First-principles data

r2SCAN + spin-orbit coupling run on Mg3CdS4 (#215), valence-band holes finished: max. power factor/τ (T = 300 K) = 27 ×10¹⁰ W/(m K² s), max. power factor/τ (T = 600 K) = 65 ×10¹⁰ W/(m K² s), max. power factor/τ (T = 900 K) = 83 ×10¹⁰ W/(m K² s)
DFT-r2SCAN run on hcp Ru, temp. 300 K (remark: metallic, and in good metals electrons carry most of the heat; the lattice part leaves out scattering by electrons, so may be too high) finished: lattice contribution to the thermal conductivity = 57 W/(m K), κ_L (isotopically pure) = 110 W/(m K), lattice contribution to the thermal conductivity with 100 nm grains = 35 W/(m K), lattice contribution to the thermal diffusivity = 20 mm²/s, volumetric specific heat at constant volume = 2.84 MJ/(m³ K), heat-capacity-weighted anharmonic phonon linewidth as a percentage of frequency = 0.17 [measured: thermal conductivity = 117 W/(m K) (hcp, 300 K)]
r2SCAN+rVV10 run on K3Bi3HfSe8 (R-3m) finished: calculated E_g^dir = 2.19 eV, calculated band gap with SOC = 1.28 eV
DFT-r2SCAN run on Ba3NbF10 (Cmcm) finished: E above hull = 0.0 meV/atom, cohesive energy = 5.47 eV/atom, density ρ = 5.26 g/cc
DFT-r2SCAN run on BaVTeO6 (#163) finished: phonon free energy at 50 K = 68 meV/atom, phonon free energy at 100 K = 66 meV/atom, phonon free energy at 200 K = 56 meV/atom, phonon free energy at 298 K = 38 meV/atom, phonon free energy at 600 K = -51 meV/atom, phonon free energy at 1000 K = -224 meV/atom
r2SCAN + spin-orbit coupling run on BaCaAs2 (#187) (remark: The undoped crystal's own electrons and holes change the coefficient by 10 μV/K or more up to 10¹⁸ per cm³ at 300 K, up to 10¹⁹ at 600 K and up to 10²⁰ at 900 K, and the second set's often at heavier doping and lower temperature too. Those values, of which some even have their sign reversed, hang on the gap, and on giving electrons and holes the same relaxation time. r2SCAN usually makes a gap too narrow. HSE06 gives these bands a gap of 0.44 eV) finished: Seebeck tensor component S_aa at 300 K without doping = 50 μV K⁻¹, Seebeck tensor component S_aa at 600 K without doping = 55 μV K⁻¹, Seebeck tensor component S_aa at 900 K without doping = 58 μV K⁻¹, Seebeck coefficient S_c of the undoped material at 300 K = -287 μV K⁻¹, Seebeck coefficient S_c of the undoped material at 600 K = -217 μV K⁻¹, Seebeck coefficient S_c of the undoped material at 900 K = -198 μV K⁻¹
DFT-r2SCAN run on BaLa2PtO5 (#127), inner-shell 3d electrons of Ba atoms, reference: barium, in space group 229 finished: binding energy with respect to the top of the valence band = 779.64 eV, chemical shift of the core level = -0.86 eV, core-level shift in the initial-state approximation = -2.50 eV, BE shift due to core-hole screening = 1.64 eV
r2SCAN and r2SCAN+rVV10 run on Mg2HgTe3 (Cc) (remark: signs depend on the cell's orientation) finished: lattice-mediated part of the Pockels coefficient r33 = 3.79 pm/V, lattice-mediated part of the Pockels coefficient r21 = 2.29 pm/V, lattice-mediated part of the Pockels coefficient r62 = 1.72 pm/V, lattice-mediated part of the Pockels coefficient r11 = -1.46 pm/V, lattice-mediated part of the Pockels coefficient r23 = -1.63 pm/V, lattice-mediated part of the Pockels coefficient r51 = -1.55 pm/V
HSE06 + spin-orbit coupling run on α-AuSe, valence-band holes finished: thermopower at 300 K for a doping level of 1e+18 cm⁻³ = -17 μV K⁻¹, thermopower at 300 K for a doping level of 1e+19 cm⁻³ = -17 μV K⁻¹, thermopower at 300 K for a doping level of 1e+20 cm⁻³ = -16 μV K⁻¹, thermopower at 300 K for a doping level of 1e+21 cm⁻³ = 16 μV K⁻¹
DFT-r2SCAN run on Li2CdZrF8 (#82), temp. 300 K finished: phonon frequency at which cumulative κ_lat reaches 50% of the total = 49 1/cm, phonon frequency at which cumulative κ_lat reaches 90% of the total = 158 1/cm
HSE06 + spin-orbit coupling run on La2BiInO7 (Imma), electrons finished: thermopower at 300 K for a doping level of 1e+18 cm⁻³ = -384 μV K⁻¹, thermopower at 300 K for a doping level of 1e+19 cm⁻³ = -195 μV K⁻¹, thermopower at 300 K for a doping level of 1e+20 cm⁻³ = -61 μV K⁻¹
r2SCAN+rVV10 run on Pm7AgCl12 (#148) finished: formation energy = -2.16 eV/atom